DFT results

surface-fluorinated (1̄11)-oriented monoclinic HfO₂ (fluorine areal density 18.3 nm⁻²), C atom (bonded to 3 H and C; one of 2 alike) of intact adsorbed iPrOH, coverage = 0.76/nm2 by HSE06 ΔSCF on r2SCAN+rVV10 geometries (remark: not checked against measurements; the surface is metastable, as it has a lower form; a bond of the surface opens) → core-level C 1s binding-energy shift (relative to C bonded to 3 H and C in gaseous iPrOH, a mean over 2 such atoms) 0.43 eV
hydroxylated α-cristobalite SiO₂(101) (single silanols, 4.9 OH/nm²), C atom (in C6H19GaHfN3O2; bonded to 3 H and N; one of 6 alike) of the adsorbed product of the step Ga-O-H* + Hf(NMe2)4 → Ga-O-Hf(NMe2)3* + HNMe2 (earlier: GaMe3 binds at O-H and loses Me as CH4, then H2O replaces the grafted group's Me with OH, releasing CH4 (twice)), coverage = 0.61/nm2 by r2SCAN ΔSCF on r2SCAN+rVV10 geometries (remark: not checked against measurements; the product may have lower forms) → core-level C 1s binding-energy shift (relative to C bonded to 3 H and N in gaseous Hf(NMe2)4, a mean over 8 such atoms) 0.27 eV, initial-state part of the C 1s shift (relative to C bonded to 3 H and N in gaseous Hf(NMe2)4, a mean over 8 such atoms) 0.68 eV, final-state (screening) part of the C 1s shift (relative to C bonded to 3 H and N in gaseous Hf(NMe2)4, a mean over 8 such atoms) -0.41 eV